- HfNiP (space group P-6m2): rev-vdW-DF2 density of states within about 0.2 eV of the Fermi energy 0.556 states/eV per atom, avg. Fermi velocity v_F 4.212 10⁵ m/s
- TaGe2 (space group P6222), at 20 GPa: r2SCAN density of states within about 0.2 eV of the Fermi energy 0.334 states/eV per atom